First-principles data

Formula, Case, Method, Remark, Energy to move that O into the electrode [eV]
short-circuited Cu(111)/Hf0.5Zr0.5O2(001)/Cu(111) capacitor with a polar Pca2_1 film, "8 cation planes thick, ordered alloy, fcc Cu strained to fit the film, abrupt single-domain model, polarization counted from cubic fluorite, polarized from bottom to top, with one O moved from the film's outermost layer into the electrode at the top interface, one per 79 Å², neutral cell", LDA on r2SCAN+rVV10 geometries, the same calculation in r2SCAN+rVV10 missed its lab check, 3.50